Computed values

With r²SCAN+rVV10//rev-vdW-DF2, we obtain for the reaction HCOOH* → COOH* + H* on Ir(111) precovered with 3.9 CO per nm² (1.03 nm² cell) (remark: the same calculation in rev-vdW-DF2 missed its lab check on clean surfaces' barriers; any barrier to entering the layer is left out) a transition-state level on the energy profile, with the gas-phase reactant as zero of -0.18 eV.
Calculations on Zn(C2H5)2* → Zn(C2H5)* + C2H5* on Ru(0001) precovered with 11.8 F atoms/nm² (in-plane cell area 1.02 nm²) with rev-vdW-DF2 (remark: this method missed its lab check on clean surfaces' barriers; only an estimate, as no saddle converged; a reactant or product has no intact minimum) yield a transition-state level on the energy profile, with the gas-phase reactant as zero of -1.86 eV.
Calculations on the reaction AlH3(N(CH3)3)* → AlH2(N(CH3)3)* + H* on Mo(110) precovered with 8.0 Cl per nm² (1.12 nm² cell) with r²SCAN+rVV10//rev-vdW-DF2 (remark: the same calculation in rev-vdW-DF2 missed its lab check on clean surfaces' barriers; the barrier may be too high, as the path starts above the reactants' lowest state; the saddle has no imaginary mode on a rigid slab; the layer rearranges into a higher form than its reference, and a lower one may exist) yield a transition-state level on the energy profile, with the gas-phase reactant as zero of -1.57 eV and a TS energy shift, covered minus clean surface, gas-referenced of 2.31 eV.
With RPBE//rev-vdW-DF2, we obtain for the reaction Rh(C2H4)2(acac)* → Rh(C2H4)(acac)* + C2H4* on Rh(211) precovered with 7.9 NH per nm² (1.78 nm² cell, acac: acetylacetonate) (remark: a lower path, on which other bonds change too, may exist) a transition-state level on the energy profile, with the gas-phase reactant as zero of 2.24 eV.